Calculated properties

Calculations on Mg3Au2AgY3 in Amm2, #38 with PBEsol (remark: doubtful: the cell and its end members may not have kept one structure) yield a formation energy referenced to the P-62m phases of YAgMg and YAuMg of -0.748 meV/atom.